Computed values

r2SCAN predicts that Sr12Au6In [Im-3] has a mean Bader charge (Sr) of 1.16 e, a mean Bader charge (Au) of -1.70 e and a mean Bader charge (In) of -2.81 e.

r2SCAN predicts that YSc4Pt5 [P4/mmm] has a mean Bader charge (Y) of 1.73 e, a mean Bader charge (Sc) of 1.68 e and a mean Bader charge (Pt) of -1.69 e.

r2SCAN gives Mn3C [P6322] a mean Bader charge (Mn) of 0.55 e and a mean Bader charge (C) of -1.64 e.

r2SCAN+U gives Fe3Cr2Si3O12 [Cc] a mean Bader charge (Fe) of 1.53 e, a mean Bader charge (Cr) of 1.94 e, a mean Bader charge (Si) of 3.30 e and a mean Bader charge (O) of -1.53 e.

r2SCAN predicts that RhAuSb4 [P2_1/c] has a mean Bader charge (Rh) of -0.59 e, a mean Bader charge (Au) of -0.71 e and a mean Bader charge (Sb) of 0.33 e.

r2SCAN gives YPd4In [F-43m] a mean Bader charge (Y) of 1.76 e, a mean Bader charge (Pd) of -0.53 e and a mean Bader charge (In) of 0.37 e.

r2SCAN predicts that Rh4PtZn5 [P4/mmm] has a mean Bader charge (Rh) of -0.47 e, a mean Bader charge (Pt) of -0.67 e and a mean Bader charge (Zn) of 0.51 e.

r2SCAN predicts that Hf2TiC3 [Pnma] has a mean Bader charge (Hf) of 2.05 e, a mean Bader charge (Ti) of 1.80 e and a mean Bader charge (C) of -1.97 e.

r2SCAN predicts that CuAsOSe [P2_1] has a mean Bader charge (Cu) of 0.37 e, a mean Bader charge (As) of 1.41 e, a mean Bader charge (O) of -1.21 e and a mean Bader charge (Se) of -0.57 e.

r2SCAN predicts that BaAgIn2Ge [Imm2] has a mean Bader charge (Ba) of 1.25 e, a mean Bader charge (Ag) of -0.37 e, a mean Bader charge (In) of -0.05 e and a mean Bader charge (Ge) of -0.77 e.

r2SCAN+rVV10 predicts that Y3NiTe [C2/m] has a mean Bader charge (Y) of 1.19 e, a mean Bader charge (Ni) of -1.96 e and a mean Bader charge (Te) of -1.61 e.

r2SCAN gives Ag2AuZn4 [Cmmm] a mean Bader charge (Ag) of -0.30 e, a mean Bader charge (Au) of -0.85 e and a mean Bader charge (Zn) of 0.36 e.

r2SCAN+rVV10 predicts that C14H8Se2 [P2_1/c] has a mean Bader charge (C) of -0.09 e, a mean Bader charge (H) of 0.05 e and a mean Bader charge (Se) of 0.42 e.

r2SCAN gives MgGa2Sn [P4/mmm] a mean Bader charge (Mg) of 1.55 e, a mean Bader charge (Ga) of -0.50 e and a mean Bader charge (Sn) of -0.54 e.

r2SCAN+rVV10 predicts that CsAgYCl5 [C2/c] has a mean Bader charge (Cs) of 0.88 e, a mean Bader charge (Ag) of 0.61 e, a mean Bader charge (Y) of 2.18 e and a mean Bader charge (Cl) of -0.73 e.

r2SCAN predicts that CrGeON [Pmc2_1] has a mean Bader charge (Cr) of 0.84 e, a mean Bader charge (Ge) of 2.14 e, a mean Bader charge (O) of -1.35 e and a mean Bader charge (N) of -1.64 e.

r2SCAN gives Ho3Al5O12 garnet a mean Bader charge (Ho) of 2.22 e, a mean Bader charge (Al) of 2.57 e and a mean Bader charge (O) of -1.63 e.

r2SCAN+U gives Ni5Ti(PO4)6 [R3] a mean Bader charge (Ni) of 1.51 e, a mean Bader charge (Ti) of 2.48 e, a mean Bader charge (P) of 3.89 e and a mean Bader charge (O) of -1.39 e.

r2SCAN+rVV10 gives La2ZnInSe5 [Cmc2_1] a mean Bader charge (La) of 1.83 e, a mean Bader charge (Zn) of 0.75 e, a mean Bader charge (In) of 0.91 e and a mean Bader charge (Se) of -1.06 e.

r2SCAN gives YMg2Zn [F-43m] a mean Bader charge (Y) of 1.18 e, a mean Bader charge (Mg) of 0.53 e and a mean Bader charge (Zn) of -2.24 e.

r2SCAN predicts that Ni6Ge2Si [P-62m] has a mean Bader charge (Ni) of -0.12 e, a mean Bader charge (Ge) of 0.07 e and a mean Bader charge (Si) of 0.59 e.

r2SCAN predicts that YRh2Pt3 [Cmmm] has a mean Bader charge (Y) of 1.94 e, a mean Bader charge (Rh) of -0.12 e and a mean Bader charge (Pt) of -0.56 e.

r2SCAN predicts that LiMg4PdAu2 [R-3m] has a mean Bader charge (Li) of 0.85 e, a mean Bader charge (Mg) of 1.55 e, a mean Bader charge (Pd) of -1.61 e and a mean Bader charge (Au) of -2.72 e.

r2SCAN gives HfPdAu6 [C2/m] a mean Bader charge (Hf) of 1.98 e, a mean Bader charge (Pd) of 0.04 e and a mean Bader charge (Au) of -0.34 e.